Simulation summary

PBEsol + harmonic transition-state theory on rescaled r²SCAN geometries and vibrations run on AlIr (space group #221), P interstitial migration, p(P2) = 1 bar, dilute-solution approximation, compound formation neglected (remark: not checked against measurements; the real crystal is probably full of vacancies, unlike this ideal one; the small cell strains the interstitial, raising its energy; the small cell strains the saddle, raising its energy) finished: log10 permeability in atoms/(m·s) at 100 °C = -62.5, log10 permeability in atoms/(m·s) at 400 °C = -26.8, log10 permeability in atoms/(m·s) at 800 °C = -10.1